First-principles data

[r²SCAN] Rb2KAlF6 (space group Fm-3m): single-crystal elastic constant C11 = 95.5 GPa, single-crystal elastic constant C12 = 20.0 GPa, single-crystal elastic constant C44 = 14.8 GPa
[r²SCAN] CaMgPd (space group P-62m, No. 189): Mg quadrupolar coupling magnitude = 3.02 MHz, highest zero-field quadrupole resonance frequency of the Mg nuclei = 0.833 MHz
[r²SCAN] La4In3Sn (space group Pmm2, No. 25): number of electrons in occupied 5d states per La atom = 2.0, lanthanum 5d band centre (filled states only, Fermi level at zero) = -1.34 eV, number of electrons in occupied 4f states per La atom = 0.1, lanthanum 4f band centre (filled states only, Fermi level at zero) = -0.96 eV, number of electrons in occupied 5s states per In atom = 1.1, indium 5s band centre (filled states only, Fermi level at zero) = -5.18 eV
[HSE] Ru2IrO6 (space group P321, No. 150): calculated band gap in one spin channel = 1.41 eV
[r²SCAN] YIrB4 (space group I4/mmm): number of electrons in occupied 4d states per Y atom = 1.8, yttrium 4d band centre (filled states only, Fermi level at zero) = -3.94 eV, number of electrons in occupied 5d states per Ir atom = 7.7, iridium 5d band centre (filled states only, Fermi level at zero) = -3.58 eV, number of electrons in occupied 2p states per B atom = 2.5, boron 2p band centre (filled states only, Fermi level at zero) = -4.84 eV
[r²SCAN] La6FeRh2 (space group P21/c, No. 14): plasma frequency ω_p = 1.91 eV, √⟨v_F²⟩ = 2.27 ×10⁵ m/s, bulk resistivity × electron mean free path = 32.6 ×10⁻¹⁶ Ω m², lowest free-carrier plasma energy = 1.74 eV, largest intraband plasma frequency = 2.13 eV, resistivity–mean free path product along the best axis = 27.4 ×10⁻¹⁶ Ω m²
[r²SCAN] RbUTaO6 (space group Imma, No. 74): electron effective mass = 27.00 m₀
[r²SCAN shifted to the HSE06 gap] NbV2Se4 (space group C2/m): n_∞ = 4.18, ion-clamped dielectric constant = 17.5, refractive index at 589 nm = 3.33, long-wavelength birefringence = 0.976, birefringence at a wavelength of 589 nm = 0.688, photon energy at which the direct absorption coefficient reaches 1 μm⁻¹ = 0.82 eV
[r²SCAN] ordered FeSe1.5S0.5 (space group Pm, No. 6): bulk modulus B_0 = 131 GPa
[r²SCAN] Zn5In (space group C2/m, No. 12): single-crystal elastic constant C11 = 129 GPa, single-crystal elastic constant C12 = 44.5 GPa, single-crystal elastic constant C13 = 39.2 GPa, single-crystal elastic constant C22 = 142 GPa, single-crystal elastic constant C23 = 55.4 GPa, single-crystal elastic constant C33 = 56.5 GPa
[r²SCAN] MnPdCu6 (space group P-6m2, No. 187): d ln μ/d ln V of the magnetic moment μ = 0.20, B = 153 GPa
[r²SCAN+rVV10] PdC8O2N2H10I2 (space group P-1): mean Bader atomic volume of nitrogen = 11.9 Å³, mean Bader atomic volume of hydrogen = 6.4 Å³, mean Bader atomic volume of palladium = 19.9 Å³, mean Bader atomic volume of carbon = 10.0 Å³, mean Bader atomic volume of oxygen = 14.5 Å³, mean Bader atomic volume of iodine = 48.8 Å³
[r²SCAN] ordered Nb5Sn1.5Ge1.5 (space group Fmm2, No. 42): shortest Nb–Nb bond length = 2.57 angstrom, shortest Ge–Ge bond length = 2.59 angstrom, nearest-neighbour Nb–Ge distance = 2.69 angstrom, nearest-neighbour Nb–Sn distance = 2.78 angstrom
[r²SCAN] Ca2Ni4AlSn3 (space group P-4m2, No. 115): calculated density = 6.13 g/cm3
[r²SCAN] TaNb2In (space group P4/mmm, No. 123): optical dielectric constant (real part, 633 nm) = -3.2, imaginary part of the dielectric function at 633 nm = 30
[r²SCAN] Mg2MnNi3 (space group P63/mmc, No. 194): net magnetization = 0.67 μB per atom